Q: What does DFT (LDA) give for CsKCl2 (R-3m) (on the lattice of CsAgCl2)?
A: The computed lowest direct band-gap energy E$_{dir}$ is 2.986 eV.

Task: estimate the SCAN result for tetragonal Y$_3$Mg$_2$Al (P4/mmm, tetragonal) (keeping the Y$_3$Ag$_2$Al lattice).
Answer: N(E) within ~0.2 eV of E$_F$ 0.844 states/eV per atom

Q: What does DFT (PBEsol) give for orthorhombic HfZr$_2$TiN$_4$ (Pmm2, orthorhombic)?
A: The atomic volume is 11.1 Å3/atom.

Task: estimate the vdW-DF2 result for orthorhombic WPt (Pmma, orthorhombic).
Answer: computed bandgap energy 0.00 eV

Task: estimate the DFT (r2SCAN) result for trigonal CuInSe$_2$ (P3m1, trigonal).
Answer: lowest q = 0 optical phonon frequency ν$_{opt}$ (minus sign if imaginary) 34.35 cm^-1, isotropic average of the lattice thermal conductivity tensor at 300 K 3.913 W/(m K), basal-plane (⊥ c) lattice thermal conductivity at T = 300 K 4.796 W/(m K) and orientation-averaged phonon thermal conductivity at 300 K for isotopically pure material 3.935 W/(m K)
In experiments on CuInSe2 (chalcopyrite, I-42d), the thermal conductivity is 3.7 W/(m K) (300 K).

Task: estimate the PET-OMAD-S+D3(BJ) (machine-learned potential) result for tetragonal Cs$_2$SnCl$_2$I$_2$ (I4/mmm, tetragonal) (-0.8% (100) biaxial strain).
Answer: energy relative to the unstrained structure 0.689 meV/atom and mean in-plane stress σ$_∥$ (positive = tensile) -0.366 GPa

Task: estimate the hybrid DFT (HSE06) result for rhombohedral In$_3$Al$_2$P$_4$Sb (R3m, rhombohedral) (keeping the In$_3$Ga$_2$P$_4$Sb lattice) (remark: doubtful).
Answer: computed lowest direct band-gap energy E$_{dir}$ 0.240 eV

Task: estimate the vdW-DF2 result for ScIn2Al (P4/mmm) (remark: without LO-TO splitting).
Answer: top zone-centre optical mode 186 cm^-1

Q: What does QSGW give for hexagonal LiSrAs (P6$_3$/mmc, hexagonal)?
A: The computed lowest direct band-gap energy E$_{dir}$ is 2.449 eV.

Task: estimate the MS-PBEl result for rhombohedral CaCdBr$_2$ (R-3m, rhombohedral) (remark: doubtful: it relaxed to a cell whose proportions differ from the given one's by over 8%).
Answer: heat of formation -1.43 eV/atom

Q: What does hybrid DFT (HSE06) give for tetragonal SrHg$_2$Si$_2$ (I4/mmm, tetragonal)?
A: The N(E) within ~0.2 eV of E$_F$ is 0.205 states/eV per atom.

Task: estimate the DFT (PBEsol) result for trigonal Ba$_2$CaS$_3$ (P-3m1, trigonal) (remark: without LO-TO splitting).
Answer: top zone-centre optical mode 270 cm^-1

Q: What does DFT (PBEsol) give for Ba2SmZrO6 (C2/m)?
A: The bulk modulus K is 131 GPa.

Task: estimate the hybrid DFT (HSE06) result for tetragonal Ba$_3$STe$_2$ (I4/mmm, tetragonal).
Answer: computed lowest direct band-gap energy E$_{dir}$ 2.321 eV

Task: estimate the rVV10 result for monoclinic ordered AlI$_{0.5}$Br$_{0.5}$ (C2/m, monoclinic).
Answer: polycrystalline shear modulus in the Voigt-Reuss-Hill approximation 7.99 GPa, Hill-averaged Young's modulus 20.70 GPa and ν$_H$ 0.296

Task: estimate the hybrid DFT (HSE06) result for rhombohedral LaAgNiZn (R3m, rhombohedral).
Answer: atomic volume 20.6 Å3/atom

Task: estimate the DFT (r2SCAN) result for trigonal SrCaCd$_2$Sn$_2$ (P3m1, trigonal).
Answer: atomic volume 27.9 Å3/atom

Q: What does MACE-MPA-0 (machine-learned potential) give for cubic BaAg$_5$ (F-43m, cubic) (remark: without LO-TO splitting)?
A: The top zone-centre optical mode is 163 cm^-1.

Q: What does rev-vdW-DF2 give for Nb2Cr3Mo (R-3m) (+1% biaxial strain in the (0001) plane, other dimensions held)?
A: The N(E) within ~0.2 eV of E$_F$ is 1.286 states/eV per atom.

Task: estimate the hybrid DFT (HSE06) result for cubic MoSnO$_4$ (P2$_1$3, cubic).
Answer: computed bandgap energy 4.31 eV

Task: estimate the PET-OMAD-S (machine-learned potential) result for trigonal GaAl$_2$Sb$_3$ (P3m1, trigonal) (pressurized to 4 GPa).
Answer: isotropic average of the lattice thermal conductivity tensor at 300 K 23.11 W/(m K), basal-plane (⊥ c) lattice thermal conductivity at T = 300 K 24.15 W/(m K), lattice thermal conductivity κ$_L$ along c at 300 K 21.02 W/(m K) and orientation-averaged phonon thermal conductivity at 300 K for isotopically pure material 23.53 W/(m K)

Q: What does r2SCAN+D3(BJ) give for WMo2S5Te (Cm)?
A: The heat of formation is -0.89 eV/atom.

Q: What does hybrid DFT (HSE06) give for tetragonal SiSe$_2$ (I-42d, tetragonal)?
A: The computed bandgap energy is 3.42 eV.
In the lab, SiSe2 (phase not stated) shows a band gap of 2.4 eV.

Q: What does AM05 give for tetragonal SrMgAgSn$_2$ (I-4m2, tetragonal) (remark: without LO-TO splitting)?
A: The top zone-centre optical mode is 254 cm^-1.